Calculated properties

## monoclinic SrYTiN3 (space group C2/c)
r²SCAN results
cell volume per atom: 15.4 Å^3/atom